{"formula": "barium hexafluoropalladate(IV)", "sg": "No. 166", "xc": "hybrid DFT (HSE06)", "calculated E_gap [eV]": 4.30}